Compound, Case, Functional, Remark, Result
methylated amorphous SiO2 with 2.8 × 10¹⁴ Si-CH3/cm² and 1.4 × 10¹⁴ OH/cm² (SiOCH model), "reaction CCTBA → Co2(CO)5(C6H10)* + CO (CCTBA = dicobalt hexacarbonyl tert-butylacetylene) at a full inhibitor layer of (dimethylamino)trimethylsilane (bound by SiMe3(NMe2) + H* → SiC3H9* + C2H7N; 0.7 per nm²), supercell area 1.45 nm², p_gas = 10 Pa", transition-state theory on rev-vdW-DF2//r2SCAN+rVV10, not checked against measurements; one patch of a glass that a learned potential made; the slab may have a lower form; with estimated vibrations, Arrhenius activation energy referenced to the adsorbed state at 250 °C 2.32 eV; log10 of the rate constant from the adsorbed state in s⁻¹ at 250 °C -11.0; log10 of the reaction probability at 250 °C -24.8
a-HfO2 (6.7 OH/nm²), "reaction [C6H6N]* + HfCpCl3 → Cl* + [C6H6N]Hf(C5H5)Cl2 (HfCpCl3 = trichloro(cyclopentadienyl)hafnium) at a full inhibitor layer of aniline (bound by aniline + OH* → C6H6N* + H2O; 4.2 per nm²), supercell area 1.19 nm², p_gas = 10 Pa", transition-state theory on r2SCAN+rVV10, not checked against measurements; one patch of a glass that a learned potential made; with estimated vibrations, "Arrhenius activation energy referenced to the adsorbed state at 250 °C 1.35 eV; log10 of the attempt frequency for reaction from the adsorbed state in s⁻¹ at 250 °C 11.1; log10 of the rate constant from the adsorbed state in s⁻¹ at 250 °C -1.9; decadic logarithm of the reverse reaction rate constant, k in s⁻¹, at 250 °C -1.9; Arrhenius activation energy for desorption of the gaseous product at 250 °C 0.78 eV; log₁₀ of the Arrhenius prefactor for desorption of the gaseous reaction product, in s⁻¹, at 250 °C 20.1"